DFT results

r²SCAN+D3(BJ) gives water (C222$_{1}$) a formation energy from the elements of -1.0 eV/atom. As measured, H2O (ice I (hexagonal), P63/mmc) has a formation enthalpy of -292.72 kJ/mol (273 K). optB88-vdW predicts that SnPb$_{3}$Te$_{4}$ (tin lead telluride) (R3m) has a hole effective mass (harmonic mean over directions) of 0.130 m_0. GGA-PBE gives Mn$_{2}$BiBr (manganese bismuth bromide) (P3m1) (on the lattice of Mn2BiCl) an average nearest-neighbor distance of 2.835 angstrom and an average distance from the Br site to its 6 nearest neighbors of 2.963 angstrom. PET-OMat-S (machine-learned potential) gives YScInN$_{3}$ (yttrium scandium indium nitride) (Imm2) a K$_{0}$ of 161 GPa. GW (G0W0 from PBE) predicts that NaAsF4 (R-3m) has a calculated band gap E$_{g}$ of 6.0 eV. GFN1-xTB (tight binding) gives AlB4N5 (R3m) (-2% biaxial strain in the (10-10) plane) (remark: doubtful) a hole effective mass (harmonic mean over directions) of 2.803 m_0. r²SCAN gives InGa$_{2}$AlO$_{6}$ (indium gallium aluminum oxide) (R3) (remark: doubtful) a hole effective mass (harmonic mean over directions) of 1.751 m_0. GGA-PBEsol gives Fe5Cu3 (I4/mmm) a calculated band gap E$_{g}$ of 0.0 eV. PW91 gives Si2GeSn (R3m) (+1.5% shear strain between [11-20] and [0001]) a calculated band gap E$_{g}$ of 0.0 eV. GGA-PBEsol gives CoNi2CuAl4 (Pmmm) a formation energy from the elements of -0.6 eV/atom. GGA-PBEsol predicts that a freestanding sheet of VSnSe$_{3}$S (+1.6% biaxial strain in its plane) has an average nearest-neighbor distance of 2.457 angstrom, a vertical height h between the lowest and highest atoms of 3.031 angstrom, a smallest first-neighbour distance of sulfur of 2.263 angstrom and a longest S–neighbour distance in the first coordination sphere of 2.263 angstrom. r²SCAN predicts that Si$_{3}$Ge$_{2}$Sn (Imm2) (-2.4% biaxial strain in the (001) plane) has an a of 3.916 angstrom, a length of lattice vector b of 3.935 angstrom, a c of 17.46 angstrom, a calculated density of 4.299 g cm⁻³, an average nearest-neighbor distance of 2.409 angstrom and a smallest first-neighbour distance of tin of 2.535 angstrom. HSE gives a freestanding sheet of SnPtS$_{2}$Se$_{2}$ (+1.6% biaxial strain in its plane) (remark: doubtful: the k-points may have missed a band edge, or a crossing of bands) an electron affinity (EA) of 4.6 eV. PBE+D3(BJ) predicts that W$_{2}$Mo$_{2}$Se$_{5}$Te$_{3}$ (P3m1) has an a of 3.359 angstrom, a c of 26.26 angstrom, a calculated density of 8.655 g cm⁻³, an average nearest-neighbor distance of 2.583 angstrom, a smallest first-neighbour distance of selenium of 2.534 angstrom and a longest Se–neighbour distance in the first coordination sphere of 2.552 angstrom. HSE03 gives TiHfO4 (F-43m) a calculated band gap E$_{g}$ of 5.5 eV. In experiments on TiHfO4 (orthorhombic, Pbcn), the optical gap is 3.42 eV (film, as deposited, indirect allowed transition, XPS Hf:Ti 0.48:0.52, optical absorption). vdW-DF-C09 predicts that tantalum disulfide (R-3m) (-1.5% biaxial strain in the (0001) plane, other dimensions held) has a calculated band gap E$_{g}$ of 0.0 eV. SCAN gives intermetallic Ba$_{3}$Hf$_{3}$Al$_{2}$ (P-4m2) an average DOS within approximately ±0.2 eV of the Fermi level of 1.118 states/eV per atom. DFT-LDA gives Pb3HfTi2O9 (Cmmm) a formation energy from the elements of -2.7 eV/atom. GGA-PBEsol gives orthorhombic lanthanum scandate (+4.5% uniaxial strain along [100]) an energy difference ΔE with respect to the unstrained lattice of 14.85 meV atom⁻¹ and a σ (uniaxial, tension positive) of 8.118 GPa. GGA-PBE gives intermetallic Ti$_{2}$TaWCo$_{8}$ (P3m1) an average DOS within approximately ±0.4 eV of the Fermi level of 1.479 states/eV per atom, an electron spin polarization in an energy window around E$_{F}$ of -9.00 % and a maximum local spin moment of 0.902 Bohr magnetons. GLLB-SC predicts that CsKAgBiBr$_{6}$ (F-43m) (+2.25% biaxial strain in the (110) plane) has a calculated band gap E$_{g}$ of 2.2 eV. r²SCAN+D3(BJ) predicts that SnGeSe$_{4}$ (P-3m1) has a formation energy from the elements of -0.3 eV/atom. r²SCAN predicts that ZrSnGe4Si2O16 (Cm) (-2.4% uniaxial strain along [001]) has a longest Zr–neighbour distance in the first coordination sphere of 2.100 angstrom and a ⟨ε$_{⊥}$⟩ of 0.686 %. r²SCAN predicts that Li4Au2InSn (R3m) has an average DOS within approximately ±0.2 eV of the Fermi level of 0.271 states/eV per atom.